Computed values

With r2SCAN with HSE06 band edges, we obtain for Gd on the Si site in hafnium silicate (HfSiO4) (I4_1/amd) (remark: a charge may not be stable; the host's gap may be too narrow; the carriers probably lie mostly on the host's atoms; this method missed its lab check; 4f levels left out) a double donor level (2+/+) above E_v of 1.12 eV and a double donor level (2+/+) below E_c of 6.12 eV.